First-principles data

PuBr₂Cl₃ (#8) | r2SCAN+rVV10 | Pu spin moment magnitude (with SOC): 3.13 μB | Br spin moment magnitude (with SOC): 0.12 μB
NaTlIrF₆ (#163) | r2SCAN meta-GGA | Ir spin moment magnitude (with SOC): 0.09 μB | net μ_spin (SOC): 0.20 μB per formula unit